Simulation summary

Q: What does r²SCAN+rVV10 on r²SCAN geometries give for the recoil ejection of Cl from the surface of Si(100)-(2×1):H surface (one H per dimer atom) after substitution of Cl for H at 1.7 sites/nm² (kick along the outward normal to the Cl atom, which has 1 Cl-Si bond to the surface and is outermost, 1.18 nm² cell at 0 K) (remark: the same calculation in r2SCAN missed its lab check on differences between elements' cohesive energies)?
A: The frozen-atom removal energy (to take neutral Cl far away with every atom frozen) is 4.24 eV.

Q: What does RPBE on r²SCAN geometries give for the recoil ejection of O from the surface of monolayer of MoS2, then modified (S replaced by O: 0.7 per nm²) (kick along the outward normal to the O atom, which has 3 O-Mo bonds to the surface and lies 0.54 Å below the highest atom, 1.40 nm² cell at 0 K) (remark: not checked against measurements)?
A: The frozen-atom removal energy (to take neutral O far away with every atom frozen) is 6.49 eV.

Task: estimate the RPBE on r²SCAN geometries result for the recoil ejection of Si(OH) from the surface of α-cristobalite SiO2(101) with 4.9 single silanols per nm² (kick along the outward normal to the group Si(OH) as a whole, which has 3 Si-O bonds to the surface and whose Si lies 1.59 Å below the highest atom, 1.63 nm² cell at 0 K) (remark: not checked against measurements).
Answer: frozen-atom removal energy (to take neutral Si(OH) far away with every atom frozen) 14.62 eV

Task: estimate the DFT (r2SCAN) result for the recoil ejection of NH2 from the surface of (0001) face of β-Si3N4 with 6.0 × 10¹⁴ NH2/cm² and 6.0 × 10¹⁴ NH/cm² (kick along the outward normal to the group NH2 as a whole, which has 1 N-Si bond to the surface and whose N lies 0.86 Å below the highest atom, 1.50 nm² cell at 0 K) (remark: not checked against measurements).
Answer: frozen-atom removal energy (to take neutral NH2 far away with every atom frozen) 4.78 eV